DFT results

SiCl3N(C(CH3)(NCH3))(CH3)* → Me-amd* + SiCl3* on Si-terminated RhSi(011) (MnP-type, b < a < c), Me-amd: N,N'-dimethylacetamidinate by r2SCAN+rVV10//rev-vdW-DF2 (remark: not checked against measurements; a lower, chelated state may have been missed) → reaction energy for separately adsorbed reactants and products -1.15 eV
a-SiO2 with a surface OH coverage of 4.1 per nm², reaction O-H* + Hf(MeCp)2Me2 → O-Hf(MeCp)2Me* + CH4 (Hf(MeCp)2Me2 = dimethylbis(methylcyclopentadienyl)hafnium) at a full inhibitor layer of acetic acid (bound by AcOH + OH* → C2H3O2* + H2O; 3.4 per nm²), less one molecule per cell,, 1.45 nm² supercell by rev-vdW-DF2//r2SCAN+rVV10 (remark: not checked against measurements; one patch of a glass that a learned potential made; the slab has a lower form) → reaction energy to the adsorbed products, relative to the separated reactants -2.22 eV
elementary step SiH2I2* + * → SiHI2* + H* on Mo(111) by rev-vdW-DF2 (remark: not checked against measurements) → reaction energy for separately adsorbed reactants and products -2.27 eV
elementary step PF2* + * → PF* + F* on Ru(0001) by optB88-vdW//rev-vdW-DF2 (remark: not checked against measurements) → reaction energy for separately adsorbed reactants and products -0.19 eV